Computed values

| Compound | Symmetry | Case | Method | min. optical phonon freq. at Γ (imag. as negative) [cm⁻¹] |
|---|---|---|---|---|
| NbSr₂O₄ | I4/mmm | +2% uniaxial deformation along [110] | hybrid DFT (HSE06) | 77.71 |
| Mn₃Al₂Hf | P4/mmm | strained +5.4% in shear between [100] and [001] | DFT (r2SCAN) | 112.3 |